Calculated properties

Crystal & Space group & System & Method & Result \\
\hline
Ni8Pd & I4/mmm & - & r²SCAN+DMFT at 600 K with a fixed double counting, paramagnetic & paramagnet's gap by DMFT 0.0 eV; largest instantaneous local moment along one axis by DMFT 1.02 μB; paramagnet's largest lasting local moment along one axis by DMFT 0.31 μB \\
orthorhombic manganese iron aluminum boride Mn$_2$Fe$_2$AlB$_4$ & Immm & double counting: fixed, bands: r2scan, kelvin: 600 & r²SCAN+DMFT at 600 K with a fixed double counting, paramagnetic & paramagnet's gap by DMFT 0.0 eV; paramagnet's largest lasting local moment along one axis by DMFT 0.90 μB; largest instantaneous local moment along one axis by DMFT 1.88 μB \\
Co12Pd4N3 & I4/mmm & double counting: fixed, kelvin: 600 & r²SCAN+DMFT at 600 K with a fixed double counting, paramagnetic & paramagnet's gap by DMFT 0.0 eV \\
Pd2NiIn & Fm-3m & u: 4.5, double counting: fixed, kelvin: 600 & PBEsol+DMFT at 600 K with U = 4.5 eV and a fixed double counting, paramagnetic & paramagnet's gap by DMFT 0.0 eV; mass enhancement by DMFT 1.30; electronic heat capacity coefficient γ by DMFT, per formula unit 6.7 mJ/(mol K²); paramagnet's largest lasting local moment along one axis by DMFT 0.20 μB; largest instantaneous local moment along one axis by DMFT 1.02 μB \\